[r2SCAN meta-GGA] RbBe2F5 (space group C2): highest phonon frequency = 1050 cm-1, highest longitudinal phonon frequency at gamma = 1050 cm-1, mean phonon frequency = 385 cm-1, Debye temperature of the mean phonon frequency = 738 K, widest phonon gap = 69 cm-1, zero point energy = 71.5 meV/atom
[r2SCAN+rVV10] RbDyZnTe3 (space group Cmcm), at a temperature of 300 K: cubic forces at classical thermal displacements percent of harmonic = 22, four phonon percent of heat carrying phonons scattering = 12, tunnelling percent of conductivity = 7
[r2SCAN+U] AgCuFeF6 (space group C2/c): rms displacement along one axis at 298 K (Ag) = 0.133 Å, rms displacement along one axis at 298 K (Cu) = 0.123 Å, rms displacement along one axis at 298 K (Fe) = 0.117 Å, rms displacement along one axis at 298 K (F) = 0.149 Å
[r2SCAN+U] Ba2CrTaO6 (space group Fm-3m), at 300 K: frequency below which heat is carried in 100 nm grains (50%) = 97 cm-1, frequency below which heat is carried in 100 nm grains (90%) = 343 cm-1